First-principles data

Task: estimate the PBE result for AlBi2FeO6 in R3 (remark: not the ground state; doubtful).
Answer: electron effective mass 7.57 m0

Task: estimate the r2SCAN result for YGa3 in Pm-3m (remark: doubtful).
Answer: average band velocity magnitude at EF 8.064 10⁵ m/s

Task: estimate the SevenNet-0 (machine-learned potential) result for ordered GeS1.25Te0.75 in Pm (remark: doubtful: it includes the strain energy of another functional's geometry).
Answer: enthalpy of formation -0.13 eV per atom

Q: What does GFN1-xTB (tight binding) give for AlB3N3P in Pmm2 (at 4.5 GPa)?
A: The atomic volume is 10.8 Å³/atom.